Calculated properties

* tetragonal Ti2CrIr (space group P4/mmm), Mn at the Cr position, 25% Mn: PBEsol a-axis length 4.295 angstrom, unit-cell parameter c 3.005 angstrom, doped-site bond distance d_avg, averaged over the 8 nearest neighbours 2.616 angstrom, ΔV_atom/V_atom -0.421 %
* cubic Pd6Zn2B (space group Fm-3m), (111) facet, 4.6 Å film: BEEF-vdW WF 5.2 eV